DFT results

PBEsol predicts that RhAsS (space group Pmn2₁) has a lowest photon energy hν with α ≥ 10 μm⁻¹ of 1.448 eV, a R(589 nm) of 49.75 %, a 589 nm refractive index of 4.810, an imaginary refractive index (589 nm) of 2.128, a 193 nm refractive index of 1.374 and an imaginary refractive index (193 nm) of 2.100.

r2SCAN gives TaBiS₄ (space group Pnna) a lowest photon energy hν with α ≥ 10 μm⁻¹ of 1.222 eV, a R(589 nm) of 50.15 %, a 589 nm refractive index of 4.265, an imaginary refractive index (589 nm) of 2.551, a 193 nm refractive index of 1.598 and an imaginary refractive index (193 nm) of 1.697.

HSE06 gives Ca3P2 (space group P63/mmc) a lowest photon energy hν with α ≥ 10 μm⁻¹ of 2.965 eV, a R(589 nm) of 19.90 %, a 589 nm refractive index of 2.611, an imaginary refractive index (589 nm) of 0.000, a 193 nm refractive index of 1.704 and an imaginary refractive index (193 nm) of 1.670.

r2SCAN+D3(BJ) gives Sb2STe2 (space group P2/m) (+2% uniaxial strain along [010]) a lowest photon energy hν with α ≥ 10 μm⁻¹ of 0.945 eV, a R(589 nm) of 62.73 %, a 589 nm refractive index of 5.176, an imaginary refractive index (589 nm) of 4.173, a 193 nm refractive index of 0.972 and an imaginary refractive index (193 nm) of 1.480.

HSE06 predicts that VCa₂O₄ (space group I4̄2d) (ferromagnetic order) has a lowest photon energy hν with α ≥ 10 μm⁻¹ of 6.325 eV, a R(589 nm) of 8.545 %, a 589 nm refractive index of 1.826, an imaginary refractive index (589 nm) of 0.000, a 193 nm refractive index of 2.340 and an imaginary refractive index (193 nm) of 0.211.

M06-2X gives SiCl₄ (space group I4̄3m) a lowest photon energy hν with α ≥ 10 μm⁻¹ of 10.87 eV, a R(589 nm) of 3.770 %, a 589 nm refractive index of 1.482, an imaginary refractive index (589 nm) of 0.000, a 193 nm refractive index of 1.564 and an imaginary refractive index (193 nm) of 0.000.

r2SCAN predicts that PbLa₂SrO₆ (space group R3̄) (lattice parameters set to CaLa₂PbO₆ values) has a lowest photon energy hν with α ≥ 10 μm⁻¹ of 4.129 eV, a R(589 nm) of 13.27 %, a 589 nm refractive index of 2.146, an imaginary refractive index (589 nm) of 0.000, a 193 nm refractive index of 2.651 and an imaginary refractive index (193 nm) of 0.995.

PBEsol gives SnZrPb₂O₆ (space group P4/mmm) a lowest photon energy hν with α ≥ 10 μm⁻¹ of 3.426 eV, a R(589 nm) of 22.46 %, a 589 nm refractive index of 2.802, an imaginary refractive index (589 nm) of 0.000, a 193 nm refractive index of 2.044 and an imaginary refractive index (193 nm) of 2.109.

HLE16 predicts that In₂Al₃AuSe₈ (space group P4̄) (lattice parameters set to AgAl₃In₂Se₈ values) has a lowest photon energy hν with α ≥ 10 μm⁻¹ of 2.921 eV, a R(589 nm) of 19.93 %, a 589 nm refractive index of 2.605, an imaginary refractive index (589 nm) of 0.133, a 193 nm refractive index of 2.337 and an imaginary refractive index (193 nm) of 1.420.

r2SCAN-L predicts that cubic antiperovskite Ca₃GeO (space group Pm3̄m) (pressure: 1 GPa) has a lowest photon energy hν with α ≥ 10 μm⁻¹ of 1.030 eV, a R(589 nm) of 35.16 %, a 589 nm refractive index of 3.317, an imaginary refractive index (589 nm) of 1.351, a 193 nm refractive index of 1.228 and an imaginary refractive index (193 nm) of 1.510.

PBEsol0 gives CdBe₄Te₅ (space group I4̄m2) a lowest photon energy hν with α ≥ 10 μm⁻¹ of 4.025 eV, a R(589 nm) of 20.16 %, a 589 nm refractive index of 2.630, an imaginary refractive index (589 nm) of 0.000, a 193 nm refractive index of 3.353 and an imaginary refractive index (193 nm) of 2.793.

HSE06 gives Al₂ScLaO₆ (space group P3̄m1) (under uniaxial strain of +1.5% in the [112̄0] direction) a lowest photon energy hν with α ≥ 10 μm⁻¹ of 5.611 eV, a R(589 nm) of 9.984 %, a 589 nm refractive index of 1.924, an imaginary refractive index (589 nm) of 0.000, a 193 nm refractive index of 2.521 and an imaginary refractive index (193 nm) of 0.446.

r2SCAN+D3(BJ) gives PoBiBr (space group P3m1) (under uniaxial strain of +1% in the [112̄0] direction) a lowest photon energy hν with α ≥ 10 μm⁻¹ of 1.879 eV, a R(589 nm) of 41.80 %, a 589 nm refractive index of 4.515, an imaginary refractive index (589 nm) of 0.782, a 193 nm refractive index of 0.664 and an imaginary refractive index (193 nm) of 1.248.

r2SCAN predicts that CsClF₆ (space group R3̄) has a lowest photon energy hν with α ≥ 10 μm⁻¹ of 3.571 eV, a R(589 nm) of 10.52 %, a 589 nm refractive index of 1.960 and an imaginary refractive index (589 nm) of 0.000.

B3LYP predicts that SiSn (space group P3m1) (remark: doubtful: the result may have an error that comes from the set-up or the analysis) has a lowest photon energy hν with α ≥ 10 μm⁻¹ of 2.578 eV, a R(589 nm) of 36.55 %, a 589 nm refractive index of 4.056, an imaginary refractive index (589 nm) of 0.065, a 193 nm refractive index of 1.088 and an imaginary refractive index (193 nm) of 2.957.

MS2 predicts that LaAlSe2 (space group Cm) (at 1.5 GPa) has a lowest photon energy hν with α ≥ 10 μm⁻¹ of 1.431 eV, a R(589 nm) of 43.72 %, a 589 nm refractive index of 4.083, an imaginary refractive index (589 nm) of 1.784, a 193 nm refractive index of 1.916 and an imaginary refractive index (193 nm) of 2.270.